## Li5SiSb4 (space group C2/m, No. 12)
r2SCAN meta-GGA results
width of the hyperbolic range of photon energy: 1.51 eV
chroma C*: 3
lightness L*: 82
redness a*: -2
yellowness b*: 2
least plasma energy over polarisations: 2.86 eV

## Mg2InGa4 (space group I4/mmm, No. 139)
r2SCAN meta-GGA results
width of the hyperbolic range of photon energy: 0.00 eV
chroma C*: 4
lightness L*: 86
redness a*: -1
yellowness b*: -4
least plasma energy over polarisations: 3.92 eV

## ordered LiIn0.5Al0.5 (space group F-43m, No. 216)
r2SCAN meta-GGA results
width of the hyperbolic range of photon energy: 0.00 eV
chroma C*: 4
lightness L*: 83
redness a*: 2
yellowness b*: -3
least plasma energy over polarisations: 2.50 eV

## Ag4Cl (space group Cmcm)
r2SCAN meta-GGA results
width of the hyperbolic range of photon energy: 1.43 eV
chroma C*: 16
lightness L*: 74
redness a*: 11
yellowness b*: 11
least plasma energy over polarisations: 0.64 eV

## CaMgAu4 (space group F-43m, No. 216)
r2SCAN meta-GGA results
width of the hyperbolic range of photon energy: 0.00 eV
chroma C*: 14
lightness L*: 83
redness a*: -7
yellowness b*: 12
least plasma energy over polarisations: 5.30 eV

## La2MgNS2 (space group P-3m1)
r2SCAN+rVV10 results
width of the hyperbolic range of photon energy: 0.66 eV
chroma C*: 15
lightness L*: 43
redness a*: 12
yellowness b*: -10
least plasma energy over polarisations: 0.97 eV

## Ta2C (space group Pnnm)
r2SCAN meta-GGA results
width of the hyperbolic range of photon energy: 0.00 eV
chroma C*: 2
lightness L*: 75
redness a*: 2
yellowness b*: 1
least plasma energy over polarisations: 3.22 eV

## ordered Ga0.75Al0.25 (space group P4_2/mnm, No. 136)
r2SCAN meta-GGA results
width of the hyperbolic range of photon energy: 0.00 eV
chroma C*: 1
lightness L*: 91
redness a*: 0.00
yellowness b*: -1
least plasma energy over polarisations: 4.92 eV

## CsAu4 (space group Fmmm, No. 69)
r2SCAN meta-GGA results
width of the hyperbolic range of photon energy: 1.27 eV
chroma C*: 6
lightness L*: 73
redness a*: 4
yellowness b*: 4
least plasma energy over polarisations: 1.42 eV

## AgZnAl4 (space group P6_3/mmc, No. 194)
r2SCAN meta-GGA results
width of the hyperbolic range of photon energy: 0.00 eV
chroma C*: 1
lightness L*: 93
redness a*: 1
yellowness b*: -1
least plasma energy over polarisations: 7.99 eV

## MoO2 (space group I4_1/a, No. 88)
r2SCAN meta-GGA results
width of the hyperbolic range of photon energy: 0.00 eV
chroma C*: 20
lightness L*: 55
redness a*: 16
yellowness b*: 11
least plasma energy over polarisations: 1.75 eV

## Pd3PtAl4 (space group I4/mmm, No. 139)
r2SCAN meta-GGA results
width of the hyperbolic range of photon energy: 0.00 eV
chroma C*: 35
lightness L*: 72
redness a*: 31
yellowness b*: 15
least plasma energy over polarisations: 7.64 eV